## amorphous gallium zinc oxide with an atomic Ga:Zn ratio of 2:1, Ga atom (bonded to 4 O; 3.44 Å from the defect) at an O vacancy with one H 3.4 Å away (charge +1; as H on metal; the missing O was bonded to 2 Ga and 1 Zn; the metals nearest to the vacant site are Ga at 1.7 Å, Ga at 2.0 Å, Zn at 2.1 Å, Ga at 3.3 Å and Zn at 3.4 Å)
DFT (r2SCAN) results
remark: such values missed their lab check; a learned potential made the glass
⁷¹Ga QCC (C_Q): 15.3 MHz
EFG asymmetry parameter η: 0.47

## amorphous indium gallium oxide with an atomic In:Ga ratio of 1:5, Ga atom (bonded to 5 O; 3.48 Å from the defect) at an O vacancy (charge 0; the missing O was bonded to 1 In and 2 Ga; nearest metals Ga at 1.6 Å, Ga at 2.1 Å, In at 2.2 Å, Ga at 3.0 Å and Ga at 3.3 Å)
DFT (r2SCAN) results
remark: such values missed their lab check; a learned potential made the glass; the sign means little, as η is near 1
⁷¹Ga QCC (C_Q): 10.5 MHz
EFG asymmetry parameter η: 0.90